Calculated properties

| Formula | Functional | Remark | Result |
|---|---|---|---|
| rhombohedral AlF<sub>3</sub>(01-12)/rhombohedral InSe(0001) interface | r2SCAN+rVV10 | - | work of separation per unit area 0.19 J m⁻²; shortest nearest-neighbor distance across the interface 3.00 Å; interface dipole 0.08 eV |
| tetragonal Mo<sub>2</sub>N(001)/cubic LaSe(100) interface | r2SCAN+rVV10 | - | work of separation per unit area 1.86 J m⁻²; shortest nearest-neighbor distance across the interface 2.58 Å; contact potential difference (CPD) 1.30 eV |
| Na(110) on TaN-ended Ta2N(11−21) (ε-Fe2N structure) | r2SCAN+rVV10 | - | interface separation energy 1.10 J m⁻²; effective work of adhesion min(W<sub>sep</sub>, 2γ_metal) 0.53 J m⁻²; contact angle 0 °; interface distance d<sub>int</sub> 2.62 Å |
| cubic KCl(100)/hexagonal CdSe(10-10) interface | r2SCAN+rVV10 | - | work of separation per unit area 0.25 J m⁻²; shortest nearest-neighbor distance across the interface 2.68 Å; interface dipole -1.23 eV |
| hexagonal Ta<sub>2</sub>AlC(0001)/cubic YP(100) interface | r2SCAN+rVV10 | - | work of separation per unit area 2.84 J m⁻²; shortest nearest-neighbor distance across the interface 2.55 Å; contact potential difference (CPD) 1.14 eV |
| Pnma CaZrO3(010) on Pm-3m PbTiO3(100) | r2SCAN+rVV10 | - | work of separation per unit area 3.04 J m⁻²; shortest nearest-neighbor distance across the interface 1.92 Å; interface dipole -1.81 eV |
| P-6m2 MoC(10-10) on P4/nmm ZrSiS(001) | r2SCAN+rVV10 | - | work of separation per unit area 0.75 J m⁻²; shortest nearest-neighbor distance across the interface 1.80 Å; contact potential difference (CPD) 0.71 eV |
| orthorhombic SrSn(010)/hexagonal WSe<sub>2</sub>(0001) interface | r2SCAN+rVV10 | this method failed a lab check: work of separation | work of separation per unit area 0.64 J m⁻² |
| D03 LaMg<sub>3</sub>(110)/cubic In<sub>2</sub>O<sub>3</sub>(110) interface | r2SCAN+rVV10 | this method failed a lab check: work of separation | work of separation per unit area 3.04 J m⁻² |
| orthorhombic LaRh(010)/cubic K<sub>2</sub>SiF<sub>6</sub>(111) interface | r2SCAN+rVV10 | this method failed a lab check: work of separation | work of separation per unit area 0.31 J m⁻² |
| fcc Ni(111)/orthorhombic RuP<sub>2</sub>(010) interface | r2SCAN+rVV10 | this method failed a lab check: work of separation | work of separation per unit area 3.30 J m⁻² |
| R-3m Sb(0001) on Fm-3m PbS(111) | r2SCAN+rVV10 | this method failed a lab check: work of separation | work of separation per unit area 0.36 J m⁻² |
| chalcopyrite-type ZnSnSb<sub>2</sub>(101)/TiO<sub>2</sub>(110) (P4<sub>2</sub>/mnm) interface | r2SCAN+rVV10 | - | work of separation per unit area 0.43 J m⁻²; shortest nearest-neighbor distance across the interface 2.00 Å; interface dipole -0.47 eV |
| cubic PdCu<sub>3</sub>(100)/trigonal HfS<sub>2</sub>(0001) interface | r2SCAN+rVV10 | this method failed a lab check: work of separation | work of separation per unit area 1.17 J m⁻² |
| Zn(0001)/TiAl-terminated Ti<sub>3</sub>AlC(001) interface | r2SCAN+rVV10 | this method failed its lab check | interface separation energy 2.10 J m⁻²; effective work of adhesion min(W<sub>sep</sub>, 2γ_metal) 1.15 J m⁻²; contact angle 0 ° |
| triclinic Nb<sub>2</sub>Se<sub>9</sub>(010)/tetragonal AlGaAs<sub>2</sub>(100) [zincblende (110)] interface | r2SCAN+rVV10 | - | work of separation per unit area 0.70 J m⁻²; shortest nearest-neighbor distance across the interface 2.40 Å; interface dipole 0.09 eV |